Formula	Space group	System	observed	Method	Remark	Result
Al3As2Sb	Imm2	(100) surface, 4.1 Å film	-	HSE06	-	calculated lowest direct band-gap energy E_dir 2.572 eV
B20 PtAl	P213	Cd substituting for Al, 1 in 16	-	PET-OMAD-S (machine-learned potential)	-	substitution energy E_sub 1.8 eV
Al	Fm-3m	neutral H interstitial, 27-atom cell	-	AM05	doubtful: the k-mesh, or the interpolation on it, may be too coarse	DOS within ~0.4 eV of EF 0.420 states/eV per atom
MgHfB₄	Pmmm, no. 47	neutral hydrogen interstitial, 24-atom supercell	-	TPSS	-	DOS within ~0.4 eV of EF 0.185 states/eV per atom
beta-brass (CuZn)	Pm3̄m, no. 221	(110) facet, 8.2 Å thick film	-	PBE	doubtful: it includes the strain energy of another functional's geometry	surface formation energy 1.4 J m-2
InGaAlAs₃	Imm2, no. 44	-	-	PET-OMAD-S+D3(BJ) (machine-learned potential)	-	average volume per atom 24 Å³/atom
Hf₄Sn₂SiGeO₁₆	P4̄m2, no. 115	-	-	MACE-MPA-0+D3(BJ) (machine-learned potential)	doubtful: the cell and its end members may not have kept one structure	mixing energy relative to Hf₂SnSiO₈ and Hf₂SnGeO₈ in the I4̄m2 structure 1.220 meV atom⁻¹
AuCu3	P-6m2	-	AuCu3 (L12, Pm-3m): formation enthalpy = -26.8 kJ/mol	PBEsol	-	E_f 0.1 eV atom⁻¹